{"formula": "otherwise clean Si(001)-2×1", "case": "reaction PHC(CH3)3* → PC(CH3)3* + H* (decomposition of an adsorbed fragment; the group's H moves to a surface Si atom that is three or more bonds from its site, and its P atom bonds to a surface Si atom that is two bonds from its site) at the two atoms of one dimer (Si-PHC(CH3)3 and Si-H), 2.36 nm² cell", "xc": "transition-state theory on RPBE//r²SCAN+rVV10", "remark": "r2SCAN+rVV10 missed its lab check on barriers", "log k (base 10, s⁻¹), 400 °C": 7.8, "log k (base 10, s⁻¹), 600 °C": 9.0, "log k (base 10, s⁻¹), 800 °C": 9.7, "log k (base 10, s⁻¹), 1000 °C": 10.2}
{"formula": "otherwise clean Si(001)-2×1, with one C atom in the nearest like top site that isn't bonded to the site", "case": "reaction H* + H* → H2(g) (recombinative desorption) at neighbouring atoms of two dimers in one row (Si-H and Si-H), 2.36 nm² cell", "xc": "transition-state theory on rev-vdW-DF2//r²SCAN+rVV10", "remark": "r2SCAN+rVV10 missed its lab check on barriers; a bare dimer is flat rather than buckled in some state; a state with two lone dangling bonds may have a lower, spin-polarized form", "log k (base 10, s⁻¹), 400 °C": -0.9, "log k (base 10, s⁻¹), 600 °C": 2.5, "log k (base 10, s⁻¹), 800 °C": 4.6, "log k (base 10, s⁻¹), 1000 °C": 6.1}
{"formula": "GaN(0001) surface with spectator H adatoms away from the reaction site", "case": "reaction CH3* + H* → CH4(g) (recombinative desorption) at two neighbouring top atoms (Ga-CH3 and Ga-H), θ_H = 0.75 ML, cell area 1.05 nm²", "xc": "transition-state theory on RPBE//r²SCAN+rVV10", "remark": "r2SCAN+rVV10 missed its lab check on barriers", "log k (base 10, s⁻¹), 700 °C": 1.0, "log k (base 10, s⁻¹), 900 °C": 3.1, "log k (base 10, s⁻¹), 1100 °C": 4.5}
{"formula": "hydroxylated (0001) surface of α-Al2O3 with a bridging OH density of 15.3 nm⁻²", "case": "reaction O-H* + AlCl3 → O-AlCl2* + HCl (first ligand exchange), surface cell area 1.37 nm²", "xc": "transition-state theory on RPBE//r²SCAN+rVV10", "remark": "r2SCAN+rVV10 missed its lab check on barriers; the products lie above the transition state", "lg(k/s⁻¹), adsorbed state → TS, at 100 °C": 0.8, "lg(k/s⁻¹), adsorbed state → TS, at 200 °C": 3.4, "lg(k/s⁻¹), adsorbed state → TS, at 300 °C": 5.1, "lg(k/s⁻¹), adsorbed state → TS, at 400 °C": 6.3}
{"formula": "a-SiO2 with a free-OH surface coverage of 1.4 groups/nm²", "case": "etch step (*O)3SiF + HF(g) + HF(g) → (*O)2SiF2 + *OH + HF(g) (HF breaking the Si-O back bond, with a second HF as the proton's relay), at the silicon atom that originally has one 1.58 Å Si-F bond and 1.62, 1.64 and 1.66 Å Si-O bonds, losing the 1.66 Å bond, 1.45 nm² per cell", "xc": "transition-state theory on r²SCAN+rVV10", "remark": "this method missed its lab check on barriers; a lower adsorbed state, with the proton already passed, may exist; one patch of a glass that a learned potential made; one site of one small amorphous model; the surface is metastable, as it has a lower form", "log₁₀[k(25 °C)/s⁻¹] for reaction from the adsorbed complex": -2.1, "log₁₀[k(250 °C)/s⁻¹] for reaction from the adsorbed complex": 4.3, "log₁₀[k(600 °C)/s⁻¹] for reaction from the adsorbed complex": 7.6}
{"formula": "amorphous InGaZnO4 with 6.9 OH/nm²", "case": "reaction O-Ti(OiPr)3* + H2O → O-Ti(OH)(OiPr)2* + iPrOH (co-reactant's ligand exchange; following O-H* + Ti(OiPr)4 → O-Ti(OiPr)3* + iPrOH; the grafted Ti is bonded to one O and one OH of the surface), surface cell area 1.16 nm²", "xc": "transition-state theory on HSE06-D3(BJ)//r²SCAN+rVV10", "remark": "r2SCAN+rVV10 missed its lab check on barriers; one patch of a glass that a learned potential made; the products lie above the transition state", "lg(k/s⁻¹), adsorbed state → TS, at 400 °C": 6.1}
{"formula": "AlN(10-10), with one F on each top Al and one H on each top N", "case": "etch step *AlF + *NH + HF(g) + HF(g) → *AlF-F + *NH-H + HF(g) (HF splitting its H-F bond over AlF and NH, with a second HF as the proton's relay), 0.93 nm² cell", "xc": "transition-state theory on rev-vdW-DF2//r²SCAN+rVV10", "remark": "not checked against measurements; the products lie above the transition state", "log₁₀[k(25 °C)/s⁻¹] for reaction from the adsorbed complex": -20.4, "log₁₀[k(250 °C)/s⁻¹] for reaction from the adsorbed complex": -7.0, "log₁₀[k(600 °C)/s⁻¹] for reaction from the adsorbed complex": 0.1}
{"formula": "bare RuAl(110) surface", "case": "etch step CCl4(g) → CCl3 (on 1 Ru) + Cl (on 1 Ru), where the CCl3 is held only through its Cl, with no bond from its C to the surface (CCl4 breaking its C-Cl bond), surface unit cell of 1.00 nm²", "xc": "transition-state theory on RPBE//r²SCAN+rVV10", "remark": "not checked against measurements; its electronic state is in doubt; r2SCAN+rVV10's magnetism here may be an artefact", "log10 of the rate coefficient in s⁻¹ for crossing the activation barrier from the adsorbed state, 25 °C": 11.9}
{"formula": "hydroxylated monoclinic HfO2(001) with 7.6×10¹⁴ cm⁻² bridging OH groups", "case": "reaction O-H* + ZnEt2 → O-ZnEt* + C2H6 (first ligand exchange), surface cell area 1.06 nm²", "xc": "transition-state theory on r²SCAN+rVV10", "remark": "this method missed its lab check on barriers", "lg(k/s⁻¹), adsorbed state → TS, at 100 °C": 6.5, "lg(k/s⁻¹), adsorbed state → TS, at 200 °C": 7.8, "lg(k/s⁻¹), adsorbed state → TS, at 300 °C": 8.6, "lg(k/s⁻¹), adsorbed state → TS, at 400 °C": 9.2}
{"formula": "Si(111)-2×2 adatom surface, otherwise clean", "case": "reaction H* + H* → H2(g) (recombinative desorption) at an adatom and the nearest rest atom (Si-H and Ge-H), surface cell area 1.54 nm²", "xc": "transition-state theory on HSE06-D3(BJ)//r²SCAN+rVV10", "remark": "r2SCAN+rVV10 missed its lab check on barriers", "log k (base 10, s⁻¹), 400 °C": -1.9, "log k (base 10, s⁻¹), 600 °C": 1.7, "log k (base 10, s⁻¹), 800 °C": 3.9, "log k (base 10, s⁻¹), 1000 °C": 5.4}
{"formula": "β-phase Si3N4(0001) with surface group densities of 6.0 nm⁻² (NH2) and 6.0 nm⁻² (NH)", "case": "reaction N-H* + HfCp(NMe2)3 → N-Hf(C5H5)(NMe2)2* + HNMe2 (first ligand exchange), surface cell area 1.50 nm²", "xc": "transition-state theory on HSE06-D3(BJ)//r²SCAN+rVV10", "remark": "r2SCAN+rVV10 missed its lab check on barriers", "lg(k/s⁻¹), adsorbed state → TS, at 100 °C": -1.9, "lg(k/s⁻¹), adsorbed state → TS, at 200 °C": 1.2, "lg(k/s⁻¹), adsorbed state → TS, at 300 °C": 3.2, "lg(k/s⁻¹), adsorbed state → TS, at 400 °C": 4.6}
{"formula": "otherwise clean In0.25Ga0.75N(10-10) surface", "case": "reaction H* + H* → H2(g) (recombinative desorption) at two bonded surface atoms (Ga-H and N-H), surface cell area 1.39 nm²", "xc": "transition-state theory on RPBE//r²SCAN+rVV10", "remark": "r2SCAN+rVV10 missed its lab check on barriers; one random arrangement of the alloy", "log k (base 10, s⁻¹), 700 °C": 1.8, "log k (base 10, s⁻¹), 900 °C": 3.8, "log k (base 10, s⁻¹), 1100 °C": 5.2}
{"formula": "Mo(110) with 3.6 Br per nm² on its terrace", "case": "etch step *MoBr + *Br → MoBr2(g) (the Mo is an adatom, and takes Br from the terrace), 1.12 nm² cell", "xc": "transition-state theory on r²SCAN+rVV10", "remark": "not checked against measurements; the products lie above the transition state", "base-10 logarithm of the rate constant over the barrier, in s⁻¹, at 25 °C": 7.5, "base-10 logarithm of the rate constant over the barrier, in s⁻¹, at 250 °C": 9.7, "base-10 logarithm of the rate constant over the barrier, in s⁻¹, at 600 °C": 10.8}
{"formula": "hydroxylated anatase TiO2(001) with 4.7 terminal OH/nm²", "case": "reaction O-H* + InMe3 → O-InMe2* + CH4 (first ligand exchange), surface cell area 1.28 nm²", "xc": "transition-state theory on rev-vdW-DF2//r²SCAN+rVV10", "remark": "r2SCAN+rVV10 missed its lab check on barriers", "lg(k/s⁻¹), adsorbed state → TS, at 400 °C": 11.4}
{"formula": "H-covered Ge(001)-(2×1) with one C atom as the other half of the first atom's dimer", "case": "reaction H* + H* → H2(g) (recombinative desorption) at neighbouring atoms of two dimers in one row (Ge-H and Ge-H), surface cell area 2.56 nm²", "xc": "transition-state theory on HSE06-D3(BJ)//r²SCAN+rVV10 with a ωB97M-V cluster correction", "remark": "r2SCAN+rVV10 missed its lab check on barriers", "log k (base 10, s⁻¹), 300 °C": -6.1, "log k (base 10, s⁻¹), 400 °C": -3.2, "log k (base 10, s⁻¹), 500 °C": -1.1}
{"formula": "Ru(0001) with a terrace Cl coverage of 1.0 nm⁻²", "case": "etch step *RuO3 + *Cl → RuO3Cl(g) (the Ru is an adatom, and takes Cl from the terrace), surface unit cell of 1.01 nm²", "xc": "transition-state theory on RPBE//r²SCAN+rVV10", "remark": "not checked against measurements; a higher saddle may lie on the way; a lower path may exist; a structure isn't fully relaxed; the products lie above the transition state", "base-10 logarithm of the rate constant over the barrier, in s⁻¹, at 25 °C": -6.9, "base-10 logarithm of the rate constant over the barrier, in s⁻¹, at 250 °C": 1.8, "base-10 logarithm of the rate constant over the barrier, in s⁻¹, at 600 °C": 6.5}
{"formula": "otherwise clean GaAs(111)A-2×2", "case": "reaction CH3* + H* → CH4(g) (recombinative desorption) at two bonded surface atoms (Ga-CH3 and As-H), 1.66 nm² cell", "xc": "transition-state theory on HSE06-D3(BJ)//r²SCAN+rVV10", "remark": "r2SCAN+rVV10 missed its lab check on barriers; a higher saddle may lie on the way", "log k (base 10, s⁻¹), 400 °C": 1.8, "log k (base 10, s⁻¹), 550 °C": 3.9, "log k (base 10, s⁻¹), 700 °C": 5.3}
{"formula": "hydrogen-covered GaN(0001)", "case": "reaction H* + H* → H2(g) (recombinative desorption) at two neighbouring top atoms (Al-H and Ga-H), θ_H = 0.75 ML, cell area 1.05 nm²", "xc": "transition-state theory on r²SCAN+rVV10", "remark": "this method missed its lab check on barriers; the products lie above the transition state", "log k (base 10, s⁻¹), 700 °C": 3.2, "log k (base 10, s⁻¹), 900 °C": 5.0, "log k (base 10, s⁻¹), 1100 °C": 6.3}
{"formula": "pristine bixbyite In2O3(111) surface", "case": "ligand transfer O* + NbCl5 → O-NbCl4* + Cl*, which hands Cl to a top In atom (originally bonded to 5 O), surface unit cell of 1.78 nm²", "xc": "transition-state theory on HSE06-D3(BJ)//r²SCAN+rVV10", "remark": "not checked against measurements; a higher saddle may lie on the way", "log10 of the rate coefficient in s⁻¹ for crossing the activation barrier from the adsorbed state, 150 °C": 0.1, "log10 of the rate coefficient in s⁻¹ for crossing the activation barrier from the adsorbed state, 250 °C": 2.4, "log10 of the rate coefficient in s⁻¹ for crossing the activation barrier from the adsorbed state, 350 °C": 3.9}
{"formula": "clean (111) surface of Rh", "case": "reaction TiCl3* → TiCl2* + Cl* (further dissociation; following TiCl4 → TiCl3* + Cl*; the grafted Ti is bonded to three Rh of the surface), surface cell area 0.99 nm²", "xc": "transition-state theory on r²SCAN+rVV10", "remark": "not checked against measurements; r2SCAN+rVV10's magnetism here may be an artefact", "log k (base 10, s⁻¹), 100 °C": 11.0, "log k (base 10, s⁻¹), 200 °C": 11.3, "log k (base 10, s⁻¹), 300 °C": 11.4, "log k (base 10, s⁻¹), 400 °C": 11.5}
{"formula": "HfF4(100)", "case": "ligand transfer F* + Hhfac → hfac* + HF, which hands hfac to a top Hf atom (originally bonded to 6 F), 1.52 nm² cell", "xc": "transition-state theory on ωB97M-V//r²SCAN+rVV10", "remark": "r2SCAN+rVV10 missed its lab check on barriers; the products lie above the transition state", "log10 of the rate coefficient in s⁻¹ for crossing the activation barrier from the adsorbed state, 150 °C": 6.5, "log10 of the rate coefficient in s⁻¹ for crossing the activation barrier from the adsorbed state, 250 °C": 7.7, "log10 of the rate coefficient in s⁻¹ for crossing the activation barrier from the adsorbed state, 350 °C": 8.5}
{"formula": "otherwise clean Ge(001)-2×1, with one Sn atom as the first atom's partner in its dimer", "case": "reaction H* + H* → H2(g) (recombinative desorption) at neighbouring atoms of two dimers in one row (Ge-H and Ge-H), 2.56 nm² cell", "xc": "transition-state theory on RPBE//r²SCAN+rVV10", "remark": "r2SCAN+rVV10 missed its lab check on barriers", "log k (base 10, s⁻¹), 300 °C": 2.3, "log k (base 10, s⁻¹), 400 °C": 3.9, "log k (base 10, s⁻¹), 500 °C": 5.2}
{"formula": "Co(0001) with a terrace I coverage of 1.2 nm⁻²", "case": "etch step *Co + *I → CoI(g) (the Co is an adatom, and takes I from the terrace), surface unit cell of 0.84 nm²", "xc": "transition-state theory on r²SCAN+rVV10", "remark": "not checked against measurements; a higher saddle may lie on the way; the products lie above the transition state", "base-10 logarithm of the rate constant over the barrier, in s⁻¹, at 25 °C": 9.8, "base-10 logarithm of the rate constant over the barrier, in s⁻¹, at 250 °C": 10.9, "base-10 logarithm of the rate constant over the barrier, in s⁻¹, at 600 °C": 11.6}
{"formula": "bare GaSb(110)", "case": "reaction Al (adatom) + Ga (top layer) → Al (top layer) + Ga (adatom) (an adatom's exchange into the top layer), surface cell area 1.58 nm²", "xc": "transition-state theory on RPBE//r²SCAN+rVV10", "remark": "not checked against measurements; its electronic state is in doubt", "log k (base 10, s⁻¹), 400 °C": 8.7, "log k (base 10, s⁻¹), 550 °C": 9.5, "log k (base 10, s⁻¹), 700 °C": 10.1}
{"formula": "Ge(110), with one H on each top Ge atom", "case": "etch step (*Ge)(*GeH)2GeH + HF(g) + HF(g) → (*Ge)(*GeH)2GeF + HF(g) + H2(g) (HF replacing H, with a second HF as the proton's relay), 1.36 nm² cell", "xc": "transition-state theory on HSE06-D3(BJ)//r²SCAN+rVV10 with a CCSD(T) cluster correction", "remark": "r2SCAN+rVV10 missed its lab check on barriers", "log₁₀[k(25 °C)/s⁻¹] for reaction from the adsorbed complex": -16.2, "log₁₀[k(250 °C)/s⁻¹] for reaction from the adsorbed complex": -4.3, "log₁₀[k(600 °C)/s⁻¹] for reaction from the adsorbed complex": 2.0}
{"formula": "bare InP(110)", "case": "reaction Te (adatom) + P (top layer) → Te (top layer) + P (adatom) (an adatom's exchange into the top layer), surface cell area 1.47 nm²", "xc": "transition-state theory on r²SCAN+rVV10", "remark": "not checked against measurements; a lower path may exist", "log k (base 10, s⁻¹), 400 °C": 0.7, "log k (base 10, s⁻¹), 550 °C": 2.9, "log k (base 10, s⁻¹), 700 °C": 4.5}
{"formula": "unpassivated, adsorbate-free Si(001) surface, 2×1", "case": "reaction SiH4(g) → SiH3* + H* (dissociative adsorption; SiH3 goes to the Si atom and H to the Ga atom) at the two atoms of one dimer (bare Si and bare Ga), surface cell area 2.36 nm²", "xc": "transition-state theory on r²SCAN+rVV10", "remark": "this method missed its lab check on barriers; a lower path may exist", "lg(k/s⁻¹), adsorbed state → TS, at 800 °C": 9.4, "lg(k/s⁻¹), adsorbed state → TS, at 1000 °C": 9.9}
{"formula": "bare wurtzite ZnO(10-10)", "case": "reaction HfCl4 → HfCl3* + Cl* (dissociative adsorption), 1.34 nm² cell", "xc": "transition-state theory on ωB97M-V//r²SCAN+rVV10", "remark": "r2SCAN+rVV10 missed its lab check on barriers", "lg(k/s⁻¹), adsorbed state → TS, at 100 °C": 7.6, "lg(k/s⁻¹), adsorbed state → TS, at 200 °C": 8.8, "lg(k/s⁻¹), adsorbed state → TS, at 300 °C": 9.5, "lg(k/s⁻¹), adsorbed state → TS, at 400 °C": 10.0}